First-principles data

Calculations on a surface Mo atom (bonded to 10 Mo, and to Cl of the adsorbate; level with the adsorbate-free surface's top heavy atom; one of 8 alike) beside the adsorbed product of the step WCl4* → WCl3* + Cl* (earlier: WCl5 dissociates at its bond to Cl) on pristine molybdenum (110) substrate (adsorption density 0.89 nm⁻²) with r2SCAN+rVV10 (remark: the product may have lower forms) yield a shortest bond length Mo-Mo of 2.64 Å, a longest bond length Mo-Mo of 3.15 Å and a bond length Mo-Cl (to the adsorbate) of 2.57 Å.